First-principles data

SrCu3Ge2 in C2/m by vdW-DF3-opt2 (remark: doubtful: it includes the strain energy of another functional's geometry) → formation energy -0.28 eV per atom
Cd1 Hg2 Te3 in P3m1, Au at the Hg position (Au_Hg) (site 3 of 4), 1 out of 12 by r2SCAN meta-GGA → theoretical E_gap (HOMO-LUMO) 0.000 eV
Ag1 Sc1 Se2(100) surface in P212121, 4.0 Å thick by HISS+SOC → electron affinity 3.55 eV
Cu1 O3 Sr2 in Immm, La at the Sr position (La_Sr), 1 out of 10 by DFT (PBEsol) → substitutional energy -1.56 eV
Ga1 Mg1 Sc1(100) surface in Pnma, 13.0 Å thick by DFT (PBEsol) → work function 3.00 eV
Al1 As3 In2 in C2221 by PET-OMAD-S (machine-learned potential) → θD^el 257.8 K
As1 Ga6 P4 Sb1 in P1 by r2SCAN meta-GGA → theoretical energy band gap 0.71 eV
Hf4 In2 N7 Sc1 in C2/m by GAM → mean density of states in a window of roughly ±0.4 eV centred on EF 0.172 states/eV per atom
Co2 La6 Pd1(11-20) surface in P-31m, 7.0 Å thick by r2SCAN meta-GGA → average nearest-neighbor distance 2.576 Å, film thickness measured between the outermost atomic centers 5.148 Å, shortest interatomic distance d_min 2.296 Å
Br6 K2 Ru1 in C2/m by r2SCAN+D3(BJ) → V/N 29.7 A^3/atom
Al3 La1 Mn1 in Pm-3m, neutral Al-on-La antisite (Al_La), 40-site supercell, all Δμ = 0 relative to the elemental phases by r2SCAN+SOC → formation enthalpy 3.71 eV
As1 In2 N1 in Pmc21 by r2SCAN meta-GGA → mean density of states in a window of roughly ±0.2 eV centred on EF 0.045 states/eV per atom